Simulation summary

| Formula | Symmetry | Case | Functional | Remark | Result |
|---|---|---|---|---|---|
| tetragonal ordered In₀.₅Al₀.₅P | P4̄m2 | Fe interstitial (Feᵢ), Δμ_i = 0 for all elements, relative to the elemental phases | HSE06 | a lower state may be missing; a hybrid suits this metal reservoir poorly; not checked against measurements | defect formation energy E^f for a mid-gap Fermi level 1.54 eV; equilibrium charge state for a mid-gap Fermi level 1 e; formation energy (charge +2, Fermi level at VBM) -0.35 eV; formation energy (charge +1, Fermi level at VBM) 0.41 eV; formation energy (charge 0, Fermi level at VBM) 2.36 eV |
| clean m-HfO₂(001) | - | surface Hf atom (bonded to 5 O, and to F of the adsorbate; 0.9 Å below the adsorbate-free surface's top heavy atom; one of 3 alike) beside reacted ClF3 (split into ClF (on O) and 2 × F (on Hf)), areal coverage of 0.95 per square nanometer | r²SCAN+rVV10 | the surface is metastable, as it has a lower form; other products may be lower | minimum bond distance r_min(Hf–O) 1.98 Å; length of the longest hafnium–oxygen bond 2.27 Å; r(Hf_surf–F_ads) 2.19 Å |
| reaction AlH(Cp)* → AlH* + (Cp)* on Al/Cu-terminated η2-CuAl(001) (axes b < c < a) | - | - | optB88-vdW//rev-vdW-DF2 | the same calculation in rev-vdW-DF2 missed its lab check | activation energy from the adsorbed reactant 0.30 eV |
| hydroxylated anatase TiO2(001), with 4.7 terminal OH per nm² | - | surface Ti atom (bonded to 5 O, and to F of the adsorbate; 1.5 Å below the adsorbate-free surface's top heavy atom) beside reacted HF (split into F (on Ti) and H (on O)), coverage 0.78 per nm² | r²SCAN ΔSCF on r²SCAN+rVV10 geometries | its lab check passed, but had no case like this; the real surface's full reconstruction is left out; other products may be lower; less sure for a transition metal in a compound | Ti 2p3/2 binding energy shift relative to the substrate peak -0.02 eV; ΔBE_initial(Ti 2p3/2) vs. substrate peak -0.31 eV; Ti 2p3/2 XPS shift due to final-state effects, measured from the substrate's own peak 0.29 eV |
| tetragonal dititanium nitride | P4₂/mnm | Cl interstitial (Clᵢ), another low-energy site, Cl with 6 Ti and 2 N neighbors, 1.77 Å from the nearest ideal Ti lattice position | r2SCAN | not checked against measurements; the lowest interstitial has a host atom off its site, which may take a high barrier to reach | site energy relative to the r2SCAN minimum, Cl surrounded by 6 Ti with displaced host N, ZPE-uncorrected 0.11 eV |
| clean (100) surface of silicon with p(2×2) ordering of buckled dimers | - | surface Si atom (bonded to 3 Si, and to Ti of the adsorbate; 0.4 Å below the adsorbate-free surface's top heavy atom) beside intact adsorbed TiI4, areal coverage of 0.85 per square nanometer | r²SCAN ΔSCF on r²SCAN+rVV10 geometries | its lab check passed, but had no case like this; at best metastable, as a reacted form is lower | ΔBE_initial(Si 2p3/2) vs. substrate peak -0.34 eV |
| O interstitial near the interface of SiO₂ on both c-plane faces of 4H-SiC (model no. 3) | - | 0.7 Å into the amorphous SiO2 from interface 1, the Si face, (0001), of 4H-SiC against SiO2, bonded to 1 C + 1 Si at charge +2, bonded to 2 Si at charge -2 | HSE06 | one site in one model; one charge is only metastable; a charge may be bound only by the small cell; this method missed its lab check | trap energy E_T − E_V for the 0/-1 transition, with E_V of 4H-SiC 3.59 eV; (0/-1) level below E_C of 4H-SiC -0.45 eV; thermodynamic charge-state transition energy (0/-1) measured from the valence band top of amorphous SiO₂ 6.13 eV; (0/-1) charge transition level below the CBM of amorphous SiO₂ 1.34 eV; trap energy E_T − E_V for the -1/-2 transition, with E_V of 4H-SiC 3.73 eV; (-1/-2) level below E_C of 4H-SiC -0.59 eV |
| TaSi2 | P6222 | free-standing 1.2 nm thick (10-10) film, 17 atomic layers, both faces Si-terminated and cut 0.66 Å above the next Si layer, 300 K, current along [1-210] | r2SCAN | not checked against measurements | ballistic conductance divided by width (G_b/W) 4.04 G₀/nm; conductance per unit cross-section in the ballistic limit 0.262 ×10¹⁵ S/m²; bulk-normalized ballistic conductance per area 0.702; conductivity ratio σ/σ_bulk assuming equal, constant relaxation times 0.379 |
| antipolar orthorhombic Pbca Hf₀.₅Zr₀.₅O₂ with a strontium cation fraction of 3.12% and a compensating oxygen-vacancy concentration of 1.56% of O sites | - | polar-phase (001) in-plane lattice, ε_∥ = +1%, this phase in its lowest-energy epitaxial orientation, single quasirandom Zr₁₆Hf₁₅SrO₆₃ supercell | LDA | not checked against measurements | pseudocubic short-axis length 4.945 Å; intermediate pseudocubic lattice constant 5.053 Å; maximum pseudocubic lattice parameter 5.259 Å |
| In₂O₃ in the amorphous phase | - | O atom (bonded to 4 In; 2.70 Å from the defect) at an O vacancy holding one H (charge +1; as H on metal; the missing O was bonded to 4 In; nearest metals In at 1.9 Å, In at 2.2 Å, In at 2.2 Å, In at 2.7 Å and In at 3.4 Å) | HSE06 on r²SCAN geometries | such values missed their lab check; a learned potential made the glass | ¹⁷O quadrupolar coupling constant C_Q 4.32 MHz |
| a 6-atom Sb cluster on α-cristobalite SiO2(101) with 2.4 OSiMe3 and 2.4 OH per nm² | - | unreacted with the surface | rev-vdW-DF2 | the same calculation in r2SCAN+rVV10 missed its lab check; may include a change of the surface itself; the flat form isn't level | energy of the heaped or upright form relative to the flat-lying form -1.92 eV |
| Si₂₂C₂₂O₃₃H₆₆ supercell representing low-k OSG (SiCOH) with one terminal methyl per Si | - | reaction Si-CH3 + H2S → Si-SH + CH4 of one molecule with one Si-CH3 bond, for one representative 1.85 Å Si–C bond, attacked Si coordinated by 3 O and 1 C, leaving C by 3 H and 1 Si, at 110°, 111° and 112° to the breaking bond | transition-state theory on r²SCAN+rVV10 | not checked against measurements; the glass is a bond-switching model; no tunnelling or back reaction | log10 of the pre-exponential factor in s⁻¹ at 25 °C, including the zero-point contribution 12.4; intrinsic rate constant at 400 °C with the molecule in place at the bond (log10 of the value in s⁻¹) -7.8; log10 per-bond rate (s⁻¹, equilibrated with 1 bar of gas, 400 °C) -11.9; log10 of the pre-exponential factor in s⁻¹ at 400 °C, including the zero-point contribution 12.1; intrinsic rate constant at 900 °C with the molecule in place at the bond (log10 of the value in s⁻¹) 0.6; log10 per-bond rate (s⁻¹, equilibrated with 1 bar of gas, 900 °C) -4.4 |
| TiN(111), with a full layer of NH in the places of the next N | - | one impact of a neutral 25 eV Ar atom, normal incidence, trajectory passing 1.44 Å from a H atom 1.0 Å above the top and 1.54 Å from a H atom 1.0 Å above the top, slab at 0 K, depth measured down from the host's highest atom, negative above it | r²SCAN molecular dynamics | one trajectory, not a mean | projectile kinetic energy E_k at time 65.3 fs 0.97 eV; projectile kinetic energy E_k at time 107.3 fs 2.87 eV; projectile kinetic energy E_k at time 123.8 fs 3.38 eV; projectile kinetic energy E_k at time 138.8 fs 3.70 eV; projectile kinetic energy E_k at time 168.3 fs 3.79 eV |
| orthorhombic molybdenum mononitride | Pnma | Ta interstitial (Taᵢ) | PBEsol on r²SCAN geometries | not checked against measurements; the perfect host can distort, which makes this less sure; it pushes an atom of Mo off its site | dissolution energy of Ta, referenced to bulk Ta 7.23 eV |
| Al(111) (clean surface) | - | C atom (bonded to 3 H and C; one of 2 alike) of intact adsorbed acetylacetone (enol), areal coverage of 0.91 per square nanometer | r²SCAN ΔSCF on r²SCAN+rVV10 geometries | not checked against measurements | initial-state part of the C 1s shift (relative to C bonded to 3 H and C in gaseous Hacac, a mean over 2 such atoms, after adding the adsorbate-free surface's work function) 0.09 eV |
| the reaction HfCpCl* → HfCl* + (Cp)* on Hf/N-terminated HfN(100) | - | - | rev-vdW-DF2 | this method missed its lab check; only an estimate, as no saddle converged | activation energy from the adsorbed reactant 2.00 eV |
| Si(001)-(2×1), bare except at the reaction site | - | reaction SiH2Cl* → SiHCl* + H* (decomposition of an adsorbed fragment; the group's H moves to a surface Si atom that is three or more bonds from its site, and its Si atom bonds to a surface Si atom that is two bonds from its site) at the two atoms of one dimer (Si-SiH2Cl and Ge-Cl), 2.36 nm² simulation cell | RPBE//r²SCAN+rVV10 | not checked against measurements; a bare dimer is flat rather than buckled in some state; the reference surface relaxed to a lower form | ΔE_r to the product at the lowest-energy site found -0.77 eV |
| bare Ir(111) | - | ordered monolayer of the carboxylic acid C12H24O3 (R-COOH → RCOO* + ½ H2, R = 11-hydroxyundecyl), 5.24 molecules per nm², 1 per cell | optB88-vdW on rev-vdW-DF2 geometries | this kind of calculation missed its lab check; such changes were mostly too negative; noisy by about 0.05 eV | work function change upon coating -1.90 eV |
| C | Fd-3m | Fe on C's site, charge -1, spin 1/2, about C3v symmetry | PBEsol on HSE06 geometries | - | net spin magnetization summed over all C sites 0.48 electrons; net spin magnetization summed over all Fe sites 0.52 electrons |
| amorphous Si3N4 with 4.3 F and 4.3 NH per nm² | - | etch step (*N)3SiF + FNO(g) → (*N)2SiF2 + *N(NO) (FNO breaking the Si-N back bond), at the Si that starts bonded to F at 1.58, N at 1.73, N at 1.77 and N at 1.80 Å, whose 1.77 Å bond breaks, 1.16 nm² cell | r²SCAN+rVV10 | not checked against measurements; one patch of a glass that a learned potential made; one site of one small amorphous model; the surface is metastable, as it has a lower form | energy change on adsorption of the intact reactant (negative if bound) -0.48 eV; ΔE_rxn (separated reactants → product, best site found) -1.62 eV |
| cubic ruthenium aluminide | Pm3̄m | randomly distributed Sn_Al substitutional defects, defect-to-lattice-site ratio 6.1:100, corresponding to 12% of the aluminum positions | PBEsol | - | theoretical density 8.51 g/cm3; volume dilatation referred to a perfect lattice of as many sites (uncertain by no less than 0.5 percentage points) 3.0 % |
| gaseous TaF2 | - | name: tantalum difluoride | G0W0@ωB97X-D3(BJ)//ωB97X-D3(BJ) | not checked against measurements; a ground state's spin is unsure | binding energy of occupied level 1 counted down from the HOMO, degenerate levels counted once 8.2 eV; binding energy of occupied level 2 counted down from the HOMO, degenerate levels counted once 9.1 eV; binding energy of occupied level 3 counted down from the HOMO, degenerate levels counted once 14.9 eV; binding energy of occupied level 4 counted down from the HOMO, degenerate levels counted once 15.4 eV; binding energy of occupied level 5 counted down from the HOMO, degenerate levels counted once 16.9 eV; binding energy of occupied level 6 counted down from the HOMO, degenerate levels counted once 35.2 eV |
| (001)Si/SiO₂ structure at 1.5% equibiaxial compressive strain | - | O atom (bonded to 2 Si at 1.61 to 1.63 Å with an angle of 140°; 1.6 Å from the defect's centre; 2.9 Å into the amorphous SiO2 from the interface) at a Si dangling bond (backed by three O) (charge 0; spin moment 1 μB; 3.3 Å into the amorphous SiO2 from the interface) in a stack | HSE06 ΔSCF | atoms' shifts narrowly missed their lab check; one small model of the interface; the mean of any spin-split line | O 1s chemical shift from the average binding energy in the bulk-like region of the amorphous SiO₂ in the absence of the defect -0.39 eV |
| the gas-phase dissociative ionization e⁻ + LaCl3(thf) → LaCl3⁺ + THF + 2 e⁻ | - | thf: tetrahydrofuran | ωB97M-V//ωB97X-D3(BJ) | not checked against measurements | thermochemical threshold E_th(0 K) 11.50 eV |
| otherwise H-covered Ge(001)-2×1 | - | reaction SnCl2(g) → SnCl2* (addition to dangling bonds; the Sn atom bridges the two sites) at the two atoms of one dimer (bare Ge and bare Ge), 2.56 nm² cell | HSE06-D3(BJ)//r²SCAN+rVV10 with a ωB97M-V cluster correction | not checked against measurements | reaction energy from separated reactants to product -1.09 eV |
| bare Pt(111) | - | surface Pt atom (bonded to H and 9 Pt; 0.1 Å above the adsorbate-free surface's top heavy atom) beside reacted AsH3 (split into As (on Pt) and 3 × H (on Pt)), coverage 0.94 per nm² | RPBE ΔSCF on r²SCAN+rVV10 geometries | its lab check passed, but had no case like this; other products may be lower | Pt 4f7/2 BE (vs. E_F, one-point calibration to experiment) 71.56 eV; Pt 4f7/2 binding energy shift relative to the substrate peak 0.50 eV |
| clean Si₀.₂₅Ge₀.₇₅(001)-2×1 | - | band of the Si-C stretch of CH3 bonded to Si (mixed with the wag of SiH2 bonded to C and Si; one mode per cell) at the reacting site after the step SiH3CH3(g) → SiH2CH3* + H* (at the two atoms of one dimer (bare Si and bare Si)), slab model with a cell area of 2.5 nm² | r²SCAN+rVV10 | the product may have lower forms | harmonic vibrational frequency 708 cm^-1; harmonic wavenumber after deuteration (H → D) 630 cm^-1 |
| cubic gallium phosphide | F4̄3m | primary Ga recoil, primary knock-on atom with 4 bonds to P, initial velocity along [1 1 0.17], 28° from head-on with a bonded neighbor, aimed 0.5 Å wide of the Ga atom 3.8 Å ahead, 144-atom system at 0 K | r²SCAN molecular dynamics | - | greatest distance of the primary recoil atom from its original site for an initial kinetic energy of 6.91 eV 1.77 Å; greatest distance of the primary recoil atom from its original site for an initial kinetic energy of 8.29 eV 1.97 Å; greatest distance of the primary recoil atom from its original site for an initial kinetic energy of 9.95 eV 2.16 Å; greatest distance of the primary recoil atom from its original site for an initial kinetic energy of 11.9 eV 2.32 Å; greatest distance of the primary recoil atom from its original site for an initial kinetic energy of 14.3 eV 2.49 Å; greatest distance of the primary recoil atom from its original site for an initial kinetic energy of 17.2 eV 2.69 Å |
| Ti | P63/mmc | Ni on Ti's site at the I2 stacking fault on (0001) | PBEsol on r²SCAN geometries | not checked against measurements | segregation energy at the site closest to the fault plane (negative = bound) -0.046 eV; E_seg at the most stable site near the fault, negative for binding -0.173 eV |
| diffusion of N within the plane of the Σ3 (112)/[11̄0] symmetric tilt GB of FCC Cu | - | - | PBEsol | the same calculation in r2SCAN missed its lab check | segregation energy from the energetically most favorable site in bulk copper (negative if exothermic) -0.37 eV |
| amorphous indium gallium zinc oxide with an atomic ratio of In:Ga:Zn = 2:3:1 | - | Ga atom (bonded to 4 O; 1.68 Å from the defect) at an O vacancy (charge +2; the missing O was bonded to 2 Ga and 1 Zn; nearest metals Ga at 1.7 Å, Ga at 2.3 Å, Zn at 2.5 Å, Ga at 3.4 Å and Zn at 3.7 Å) | LAK on r²SCAN geometries | such values missed their lab check; a learned potential made the glass; includes a lasting rearrangement of the glass | ⁷¹Ga quadrupole coupling C_Q (eQV_zz/h) 14.6 MHz |
| Re | P63/mmc | free-standing 0.46 nm diameter [0001] nanowire, 5 atoms per repeat, 300 K, current along the wire | RPBE on rescaled r²SCAN geometries | not checked against measurements; the relaxation wasn't fully converged; very sensitive to the Fermi level | ballistic conductance 0.692 G₀; conductance per unit cross-section in the ballistic limit 0.320 ×10¹⁵ S/m²; bulk-normalized ballistic conductance per area 0.215; conductivity ratio σ/σ_bulk assuming equal, constant relaxation times 0.0585; majority-spin fraction of the ballistic conductance 7 % |